We ran r²SCAN on cubic CaPd3B (space group Pm-3m, cubic) and found that its density is 7.88 g/cm³, its energy above competing phases is 91 meV/atom, its cohesive energy is 4.67 eV/atom and its states at Fermi level is 0.78 per eV per atom.

We ran r2SCAN+rVV10 on trigonal BaSb2O6 (space group P-31m, trigonal) and found that its density is 5.63 g/cm³, its energy above competing phases is -132 meV/atom and its cohesive energy is 4.90 eV/atom.

When orthorhombic Na2TeO4 (space group Imma, orthorhombic) is calculated with r²SCAN, the density is 4.07 g/cm³, the energy above competing phases is 65 meV/atom and the cohesive energy is 3.75 eV/atom. Experimentally, Na2TeO4 (orthorhombic, Pbcn) has a density of 4.28 g/cm³ (measured density).

We ran r²SCAN on hexagonal ScNbB4 (space group P6/mmm, hexagonal) and found that its density is 5.30 g/cm³, its energy above competing phases is -43 meV/atom, its cohesive energy is 6.84 eV/atom and its states at Fermi level is 0.12 per eV per atom.

When orthorhombic Ca4Ga3Si5 (space group Pmm2, orthorhombic) is calculated with r²SCAN, the density is 3.34 g/cm³, the energy above competing phases is 24 meV/atom, the cohesive energy is 3.83 eV/atom and the states at Fermi level is 0.33 per eV per atom.

We ran r²SCAN on orthorhombic LuNiGe3 (space group Cmmm, orthorhombic) and found that its density is 8.66 g/cm³, its energy above competing phases is 6 meV/atom, its cohesive energy is 4.65 eV/atom and its states at Fermi level is 0.25 per eV per atom.

We ran r²SCAN on monoclinic SrNI (space group C2/m, monoclinic) and found that its density is 4.27 g/cm³, its energy above competing phases is 92 meV/atom, its cohesive energy is 3.81 eV/atom and its states at Fermi level is 0.24 per eV per atom.

When 1T-ZrSe2 is calculated with r2SCAN+D4, the density is 5.29 g/cm³ and the energy above competing phases is -134 meV/atom. In the lab, it shows a density of 5.47 g/cm³.

We ran r²SCAN on tetragonal YNi2Si2 (space group I4/mmm, tetragonal) and found that its density is 5.89 g/cm³, its energy above competing phases is -69 meV/atom, its cohesive energy is 5.43 eV/atom and its states at Fermi level is 0.58 per eV per atom.

We ran r2SCAN+rVV10 on tetragonal BeGa2Te4 (space group I-4, tetragonal) and found that its density is 5.52 g/cm³, its energy above competing phases is -8 meV/atom and its cohesive energy is 3.26 eV/atom.

We ran r²SCAN on cubic ZrRu3C (space group Pm-3m, cubic) and found that its density is 9.98 g/cm³, its energy above competing phases is 25 meV/atom and its states at Fermi level is 0.28 per eV per atom.

We ran r²SCAN on cubic Ni3Ga3Ge4 (space group Im-3m, cubic) and found that its density is 7.55 g/cm³, its energy above competing phases is 132 meV/atom, its cohesive energy is 3.93 eV/atom and its states at Fermi level is 0.29 per eV per atom.

We ran r2SCAN+rVV10 on tetragonal Sr4H4I3Br (space group P4mm, tetragonal) and found that its density is 4.56 g/cm³, its energy above competing phases is 4 meV/atom and its cohesive energy is 3.36 eV/atom.

We ran r²SCAN on monoclinic I2O5 (space group C2, monoclinic) and found that its density is 5.20 g/cm³, its energy above competing phases is 38 meV/atom and its cohesive energy is 2.57 eV/atom. When I2O5 (P21/c) is measured, the density is 4.98 g/cm³ (298 K).

When trigonal ScHf3B2N3 (space group P3m1, trigonal) is calculated with r²SCAN, the density is 10.82 g/cm³, the energy above competing phases is 22 meV/atom, the cohesive energy is 7.24 eV/atom and the states at Fermi level is 0.19 per eV per atom.

When monoclinic WO2I2 (space group C2/c, monoclinic) is calculated with r²SCAN, the density is 6.14 g/cm³, the energy above competing phases is -31 meV/atom and the cohesive energy is 4.58 eV/atom. Experiment gives WO2I2 (monoclinic) a density of 6.39 g/cm³ (298 K).

We ran PBEsol on rhombohedral BiSn2Te4 (space group R-3m, rhombohedral) and found that its density is 7.11 g/cm³ and its states at Fermi level is 0.41 per eV per atom.

When ZrTi2S6 (space group P-31m) is calculated with r²SCAN, the density is 3.26 g/cm³, the energy above competing phases is 17 meV/atom and the cohesive energy is 5.22 eV/atom.

We ran r2SCAN+rVV10 on tetragonal Pt5HgSe (space group P4/mmm, tetragonal) and found that its density is 17.87 g/cm³, its energy above competing phases is 174 meV/atom, its cohesive energy is 4.83 eV/atom and its states at Fermi level is 0.37 per eV per atom.

When tetragonal LiBiOS (space group P4/nmm, tetragonal) is calculated with r2SCAN+D4, the density is 6.07 g/cm³.

We ran r²SCAN on cubic BaCl2 (space group Fm-3m) and found that its density is 3.50 g/cm³, its energy above competing phases is -2880 meV/atom and its cohesive energy is 4.50 eV/atom. As measured, BaCl2 (Pnma) has a density of 3.86 g/cm³ (anhydrous) and a cohesive energy of 304.6 kcal/mol.

When orthorhombic PdGeS (space group Pca21, orthorhombic) is calculated with r²SCAN, the density is 6.77 g/cm³, the energy above competing phases is -29 meV/atom and the cohesive energy is 4.14 eV/atom.

When tetragonal LaOCl (space group P4/nmm) is calculated with r²SCAN, the density is 5.33 g/cm³ and the energy above competing phases is -207 meV/atom. Experiment gives it a density of 5.41 g/cm³ (PbFCl type, X-ray density from lattice constants, X-ray diffraction).

We ran r2SCAN+rVV10 on orthorhombic NdAuAs2 (space group Pnma, orthorhombic) and found that its density is 9.48 g/cm³, its energy above competing phases is 15 meV/atom and its states at Fermi level is 0.11 per eV per atom.

We ran r²SCAN on hexagonal Au3HgBi2 (space group P-6m2, hexagonal) and found that its density is 13.30 g/cm³, its cohesive energy is 2.53 eV/atom and its states at Fermi level is 0.28 per eV per atom.

When trigonal KAgMgTe2 (space group P3m1, trigonal) is calculated with r2SCAN+rVV10, the density is 4.56 g/cm³, the energy above competing phases is 8 meV/atom and the cohesive energy is 3.05 eV/atom.

When tetragonal Mg3Hg (space group I4/mmm, tetragonal) is calculated with r²SCAN, the density is 5.40 g/cm³, the energy above competing phases is 55 meV/atom, the cohesive energy is 1.52 eV/atom and the states at Fermi level is 0.33 per eV per atom.

When hexagonal NbSbS2 (space group P-6m2, hexagonal) is calculated with LDA, the density is 5.80 g/cm³ and the states at Fermi level is 0.22 per eV per atom.

We ran r²SCAN on cubic BaTe4O12 (space group Im-3, cubic) and found that its density is 5.81 g/cm³, its cohesive energy is 3.78 eV/atom and its states at Fermi level is 0.084 per eV per atom.

We ran r²SCAN on cubic SrIrPb3 (space group Pm-3m, cubic) and found that its density is 9.65 g/cm³, its cohesive energy is 3.43 eV/atom and its states at Fermi level is 0.863 per eV per atom.

We ran rev-vdW-DF2 on tetragonal PbSnSeS (space group P4mm, tetragonal) and found that its density is 6.62 g/cm³, its energy above competing phases is 24 meV/atom and its states at Fermi level is 0.02 per eV per atom.

We ran r2SCAN+rVV10 on tetragonal SrOsPH (space group P4/nmm, tetragonal) and found that its density is 7.53 g/cm³, its energy above competing phases is 16 meV/atom, its cohesive energy is 4.87 eV/atom and its states at Fermi level is 0.19 per eV per atom.